Calculated properties

Within r2SCAN+D4, the monoclinic Se1 Te2 Zr1 (100) surface (space group P21/m) is found to have a specific surface energy of 0.20 J/m².
Within HSE06+D3, Ga2As2H2ICl (space group P3m1) is found to have a V/N of 22.2 Å³/atom.
orthorhombic B12 Si2 Zn1 (space group Pnma) (temperature: 300, grain: 20) was studied in Boltzmann equation in PET-MAD, on a structure that the potential relaxed and DFT didn't, where its mean phonon thermal conductivity κph at 300 K and 20 nm grain size from the Boltzmann transport equation with a machine-learned interatomic potential equals 3.13 W/m·K.
tetragonal O4 Si1 Th1 (space group I41/a) was studied in r2SCAN, where its mass density equals 7.45 g/cm³, its decomposition energy ΔEd (compound minus competing phases) equals 44 meV per atom and its cohesion energy equals 7.24 eV per atom. In the lab, O4 Si1 Th1 (thorite (zircon type), I41/amd) shows a density of 6.668 g/cm³ (298 K, X-ray diffraction).
Within Boltzmann equation in r2SCAN, trigonal Cu3 S2 Tl1 (space group P-3m1) (temperature: 300) is found to have a r2SCAN BTE lattice thermal conductivity at 300 K, averaged over x, y and z of 0.83 W/m·K, a minimum over directions of the lattice thermal conductivity κl at 300 K from r2SCAN Boltzmann transport of 0.44 W/m·K, a lattice thermal conductivity anisotropy ratio κ_max/κ_min at 300 K (BTE, r2SCAN) of 2.33, an average phonon broadening relative to mode frequency at 300 K from the BTE with the r2SCAN functional of 5.47 % and a coherence fraction κC/(κP + κC) at 300 K from r2SCAN BTE calculations of 17.93 %.
the monoclinic B1 C1 Cu1 F4 N2 O1 (40-1) surface (space group Cm) was studied in r2SCAN+U+rVV10 (remark: may be polar), where its specific surface energy equals 0.18 J/m².
Within r2SCAN+rVV10, orthorhombic Cu2 Nb1 Rb1 Te4 (space group Ama2) is found to have a shear modulus of 9.3 GPa and a tensile modulus of 24.6 GPa.
Within r2SCAN+U, tetragonal Co1 Mn2 O3 (space group P42/mmc) is found to have a ΔEf of -1.62 eV per atom.
Within r2SCAN+rVV10, rhombohedral Se1 Te1 Y2 (space group R-3m) is found to have a shear modulus of 33 GPa and a tensile modulus of 86 GPa.
cubic As1 Fe4 Te3 (space group P-43m) was studied in r2SCAN, where its V/N equals 26.1 Å³/atom.
Within r2SCAN, SrGaP (space group Pnma) is found to have a total magnetic moment per atom of 0.00 Bohr magnetons per atom.
orthorhombic B2 Os2 Sr1 (space group Fddd) was studied in r2SCAN, where its V/N equals 15.4 Å³/atom.